DFT (r2SCAN) run on reduced-density amorphous InGaZnO4 (ρ = 5.24 g cm⁻³), O atom (bonded to 1 In and 3 Zn; 3.10 Å from the defect) at an O vacancy holding two H (charge 0; as two H on metals; the missing O was bonded to 2 In and 2 Zn; nearest metals Zn at 2.1 Å, In at 2.2 Å, Zn at 2.6 Å, In at 3.2 Å and Ga at 3.4 Å) (remark: not checked against measurements; a learned potential made the glass; includes a lasting rearrangement of the glass; with the core hole its sign may differ) finished: ΔE_B(O 1s, initial state) with respect to the pristine-film O average = 0.08 eV, initial-state O 1s core-level binding energy shift relative to the same atom in the defect-free structure = 0.12 eV